First-principles data

| Formula | Space group | System | Functional | Remark | Result |
|---|---|---|---|---|---|
| InAl3P2As2 | #38 | +2.4% uniaxial deformation along [100] | PBE0 | - | theoretical electronic band gap 2.69 eV |
| Ni3In | P63/mmc | +4.5% biaxial strain in the (11-20) plane | HISS | doubtful: the cell isn't fully relaxed | average volume per atom 14.6 A^3/atom |
| In2SSe2 | #8 | - | r2SCAN | - | average distance from the In site to its 4 nearest neighbors 2.567 Å |
| Li2SnGeSe3S | #8 | - | r2SCAN | without LO-TO splitting | top zone-centre optical mode 357 1/cm |
| Zr7In | #225 | - | r2SCAN | - | formation energy -0.08 eV atom⁻¹ |
| Rb2KInBr4 | #10 | -1% uniaxial deformation along [001] | r2SCAN | - | E(ε) − E(0) 0.152 meV atom⁻¹; uniaxial stress (tension positive) -0.123 GPa |
| CsLiS | #166 | - | HSE06 | - | theoretical electronic band gap 1.87 eV |
| NaLi2AgI4 | I-42m | -1.5% uniaxial strain along [110] | r2SCAN+D4 | - | E(ε) − E(0) 0.260 meV atom⁻¹; uniaxial stress (tension positive) -0.159 GPa |
| GaAl2B2Sb5 | #160 | under uniaxial strain of -1.5% in the [0001] direction, other dimensions fixed | PBEsol | - | E(ε) − E(0) 2.564 meV atom⁻¹; uniaxial stress (tension positive) -2.280 GPa |
| GaAl3N3P | Amm2 | - | HSE12s | - | electron effective mass m* 0.28 m_e |
| Tl3In2Cl2Br3 | #8 | - | PET-MAD-S 1.6 (machine-learned potential) | - | elastic-constant Debye temperature T_D 100.2 K |
| ScNi2Si2 | #139 | same cell size and shape as EuNi2Si2 | PBEsol | - | DOS within ~0.4 eV of E_F 0.694 states/eV per atom; highest phonon frequency at q = 0 for the cell used in the calculation 389.3 1/cm |